Simulation summary

* clean Si(111)-2×2 with adatoms, reaction P(SiH3)3(g) → P(SiH3)2* + SiH3* (dissociative adsorption; P(SiH3)2 goes to the Si adatom and SiH3 to the Si rest atom) at an adatom and the nearest rest atom (bare Si and bare Si), 1.54 nm² cell: rev-vdW-DF2//r2SCAN+rVV10 (remark: not checked against measurements; the surface has already gained unpaired spins) adsorption energy before reaction (negative if bound) -0.95 eV
* clean monoclinic HfO2(-111) surface, intact adsorbed CHF3, coverage 0.76 per nm²: r2SCAN on r2SCAN+rVV10 geometries shift of the vacuum level by the adsorbate (relative to the adsorbate-free surface) -0.09 eV
* a-SnO2, one He atom, at one cell's bottleneck, in a ring of 4 Sn and 4 O atoms, centred 1.56 Å from the nearest atom of the undisturbed glass, closest contacts He to O 1.96 Å and He to O 1.98 Å: r2SCAN+rVV10 (remark: not checked against measurements; a learned potential made the glass) barrier to permeation (highest point of the easiest path through the glass, relative to the free gas) 1.81 eV, barrier to diffusion (highest point of the easiest path through the glass, relative to the lowest site) 1.38 eV, zero-point correction to the barrier to permeation 0.09 eV
* amorphous InGaZnO_x (In/Ga/Zn molar ratio 5/1/6), Ga atom (with a share of the trapped electrons; neighbours O at 1.91, 1.92 and 2.02 Å; nearest metal Zn at 2.54 Å; 1.55 Å from the defect) at an O vacancy with one H 2.7 Å away (charge -1; as H on metal; the missing O was bonded to 1 In, 1 Ga and 1 Zn; the metals nearest to the vacant site are Ga at 1.6 Å, Zn at 1.7 Å, In at 2.3 Å, Zn at 3.2 Å and Zn at 3.7 Å): LAK ΔSCF on r2SCAN geometries (remark: not checked against measurements; a learned potential made the glass; it may ionize in a larger cell; metals trap two of the electrons, and in HSE06 such forms are almost never as stable as charge +1; without the cell's charged background, about 0.2 eV higher per unit of positive charge) core-level Ga 2p binding-energy shift (relative to its element's mean in the defect-free film) -0.54 eV